transition-state theory on r²SCAN+rVV10 predicts that the reaction CF3C2H4SH → C3H4F3S* + H* (by S-H scission) on bare W(110) (1.13 nm² cell, gas at 10 Pa) (remark: this method missed its lab check on sticking probabilities; an upper limit; no saddle was found) has a log10 of the site-normalized net reaction rate in s⁻¹ at 150 °C, with competing channels neglected of 4.4, a log10 of the site-normalized net reaction rate in s⁻¹ at 250 °C, with competing channels neglected of 4.3, a log10 of the site-normalized net reaction rate in s⁻¹ at 350 °C, with competing channels neglected of 4.3 and a log10 of the site-normalized net reaction rate in s⁻¹ at 450 °C, with competing channels neglected of 4.2. transition-state theory on rev-vdW-DF2//r²SCAN+rVV10 predicts that the reaction [C6H15O3Si]* + MoO2Cl2 → Cl* + [C6H15O3Si]MoO2Cl* at a full inhibitor layer of trimethoxy(propyl)silane (bound by Si(nPr)(OMe)3 → SiC6H15O3* + ½ H2; 1.9 per nm²) on clean Ru(0001) (1.57 nm² surface unit cell, gas-phase pressure of 10 Pa) (remark: not checked against measurements; from a constrained structure, not a true saddle; other bonds change too; the adsorbed precursor is ionized, so this holds only at about one per cell; the product can fall back, so it assumes a further step that takes 1 s; the top may be a constrained point on the way into the layer; with estimated vibrations) has a log10 of the site-normalized net reaction rate in s⁻¹ at 250 °C, with competing channels neglected of -6.5, a log10 of the site-normalized net reaction rate in s⁻¹ at 400 °C, with competing channels neglected of -8.1 and a log10 of the site-normalized net reaction rate in s⁻¹ at 550 °C, with competing channels neglected of -9.0. transition-state theory on r²SCAN+rVV10 gives the reaction Si(nPr)(OMe)3 → Si(nPr)(OMe)2* + OMe* (Si(nPr)(OMe)3 = trimethoxy(propyl)silane) on bare TiN(100) (1.16 nm² cell, gas at 10 Pa) (remark: this method missed its lab check on sticking probabilities; crowded by its periodic images; the product can fall back, so it assumes a further step that takes 1 s) a log10 of the site-normalized net reaction rate in s⁻¹ at 150 °C, with competing channels neglected of -2.0, a log10 of the site-normalized net reaction rate in s⁻¹ at 250 °C, with competing channels neglected of -1.2, a log10 of the site-normalized net reaction rate in s⁻¹ at 350 °C, with competing channels neglected of -1.2 and a log10 of the site-normalized net reaction rate in s⁻¹ at 450 °C, with competing channels neglected of -3.1. transition-state theory on ωB97M-V//r²SCAN+rVV10 predicts that the reaction Hf(NMe2)4 → HfC8H24N4(H)* (in which the surface's O-H bond parts, with what it took from the surface in brackets; Hf(NMe2)4 = tetrakis(dimethylamido)hafnium) at a full inhibitor layer of chlorotrimethylsilane (bound by SiMe3Cl + H* → SiC3H9* + HCl; 2.5 per nm²) on a-HfO₂ (6.7 OH/nm²) (1.19 nm² surface unit cell, gas-phase pressure of 10 Pa) (remark: not checked against measurements; a product has no bond to the surface, and might desorb; one patch of a glass that a learned potential made; the product can fall back, so it assumes a further step that takes 1 s; with estimated vibrations) has a log10 of the site-normalized net reaction rate in s⁻¹ at 150 °C, with competing channels neglected of -12.0, a log10 of the site-normalized net reaction rate in s⁻¹ at 250 °C, with competing channels neglected of -13.7 and a log10 of the site-normalized net reaction rate in s⁻¹ at 350 °C, with competing channels neglected of -14.8. transition-state theory on ωB97M-V//r²SCAN+rVV10 gives the reaction Ru(tmm)(CO)3 → Ru(tmm)(CO)2* + CO (Ru(tmm)(CO)3 = tricarbonyl(trimethylenemethane)ruthenium) at a full inhibitor layer of butylamine (bound by BuNH2 → C4H11N*; 1.7 per nm²) on amorphous Si3N4 with 4.3 NH2 and 4.3 NH per nm² (1.16 nm² cell, gas at 10 Pa) (remark: not checked against measurements; an unconfirmed saddle; its edge-sharing tetrahedra may be unusually reactive; one patch of a glass that a learned potential made; the reference layer relaxed to a lower form; the slab has a lower form; with estimated vibrations) a log10 of the site-normalized net reaction rate in s⁻¹ at 150 °C, with competing channels neglected of -12.5, a log10 of the site-normalized net reaction rate in s⁻¹ at 250 °C, with competing channels neglected of -10.1 and a log10 of the site-normalized net reaction rate in s⁻¹ at 350 °C, with competing channels neglected of -8.5. transition-state theory on optB88-vdW//r²SCAN+rVV10 gives the reaction O-[C4H12NSi]* + HfI4 → O-HfI3* + [C4H12NSi]I at a full inhibitor layer of bis(dimethylamino)dimethylsilane (bound by SiMe2(NMe2)2 + H* → SiC4H12N* + C2H7N; 2.1 per nm²), less one molecule per cell, on amorphous SiO2 with 4.1 OH per nm² (1.45 nm² cell, gas at 10 Pa) (remark: not checked against measurements; one patch of a glass that a learned potential made; the reference layer relaxed to a lower form; the slab has a lower form; with estimated vibrations) a log10 of the site-normalized net reaction rate in s⁻¹ at 150 °C, with competing channels neglected of -10.0, a log10 of the site-normalized net reaction rate in s⁻¹ at 250 °C, with competing channels neglected of -8.4 and a log10 of the site-normalized net reaction rate in s⁻¹ at 350 °C, with competing channels neglected of -7.3. transition-state theory on rev-vdW-DF2//r²SCAN+rVV10 predicts that the reaction O-H* + IMe → O* and (IMe·H)* (IMe = 1,3-dimethylimidazol-2-ylidene) on amorphous Al2O3 with 7.2 OH per nm² (1.11 nm² cell, gas at 10 Pa) (remark: this method missed its lab check on sticking probabilities; no saddle was found; one patch of a glass that a learned potential made; the product can fall back, so it assumes a further step that takes 1 s; the slab has a lower form) has a log10 of the site-normalized net reaction rate in s⁻¹ at 150 °C, with competing channels neglected of -1.1, a log10 of the site-normalized net reaction rate in s⁻¹ at 250 °C, with competing channels neglected of -1.0, a log10 of the site-normalized net reaction rate in s⁻¹ at 350 °C, with competing channels neglected of -1.4 and a log10 of the site-normalized net reaction rate in s⁻¹ at 450 °C, with competing channels neglected of -3.0. transition-state theory on optB88-vdW//r²SCAN+rVV10 predicts that the reaction Ru(EtCp)2 → C14H17Ru* + H* (by C-H scission; Ru(EtCp)2 = bis(ethylcyclopentadienyl)ruthenium) at a full inhibitor layer of hexanethiol (bound by HexSH → C6H13S* + ½ H2; 6.1 per nm²) on clean Cu(111) (1.48 nm² surface unit cell, gas-phase pressure of 10 Pa) (remark: not checked against measurements; a surface atom is drawn up, over an unknown barrier; from a constrained structure, not a true saddle; the final products' energy is unknown; with estimated vibrations) has a log10 of the site-normalized net reaction rate in s⁻¹ at 150 °C, with competing channels neglected of -60.5, a log10 of the site-normalized net reaction rate in s⁻¹ at 250 °C, with competing channels neglected of -49.0 and a log10 of the site-normalized net reaction rate in s⁻¹ at 350 °C, with competing channels neglected of -41.2. transition-state theory on r²SCAN+rVV10 predicts that the reaction [S]* + Mo(CO)6 → [S]Mo(CO)5* + CO at a full inhibitor layer of benzenethiol (bound by PhSH → C6H5* + S* + ½ H2; 2.0 per nm²) on clean Mo(110) (1.54 nm² surface unit cell, gas-phase pressure of 10 Pa) (remark: not checked against measurements; an unconfirmed saddle; with estimated vibrations) has a log10 of the site-normalized net reaction rate in s⁻¹ at 150 °C, with competing channels neglected of -2.0, a log10 of the site-normalized net reaction rate in s⁻¹ at 250 °C, with competing channels neglected of -2.3 and a log10 of the site-normalized net reaction rate in s⁻¹ at 350 °C, with competing channels neglected of -2.5. transition-state theory on ωB97M-V//r²SCAN+rVV10 predicts that the reaction aniline → aniline* (which only swaps a proton with the surface) on a-TiO₂ (4.1 OH/nm²) (1.46 nm² surface unit cell, gas-phase pressure of 10 Pa) (remark: r2SCAN+rVV10 missed its lab check on sticking probabilities; one patch of a glass that a learned potential made; other bonds change too; the product can fall back, so it assumes a further step that takes 1 s; the saddle may be that of another motion; the step only swaps a proton, and leaves the molecule whole; with estimated vibrations) has a log10 of the site-normalized net reaction rate in s⁻¹ at 150 °C, with competing channels neglected of -2.6, a log10 of the site-normalized net reaction rate in s⁻¹ at 250 °C, with competing channels neglected of -2.5, a log10 of the site-normalized net reaction rate in s⁻¹ at 350 °C, with competing channels neglected of -4.3 and a log10 of the site-normalized net reaction rate in s⁻¹ at 450 °C, with competing channels neglected of -5.6. transition-state theory on HSE06-D3(BJ)//r²SCAN+rVV10 predicts that the reaction O-H* + MoCl5 → O-MoCl4* + HCl at a full inhibitor layer of aniline (bound by aniline + OH* → C6H6N* + H2O; 3.9 per nm²), less one molecule per cell, on a-Ta₂O₅ (4.7 OH/nm²) (1.27 nm² surface unit cell, gas-phase pressure of 10 Pa) (remark: not checked against measurements; one patch of a glass that a learned potential made; the adsorbed precursor is ionized, so this holds only at about one per cell; the slab has a lower form; with estimated vibrations) has a log10 of the site-normalized net reaction rate in s⁻¹ at 250 °C, with competing channels neglected of 4.1, a log10 of the site-normalized net reaction rate in s⁻¹ at 400 °C, with competing channels neglected of 3.7 and a log10 of the site-normalized net reaction rate in s⁻¹ at 550 °C, with competing channels neglected of 3.1.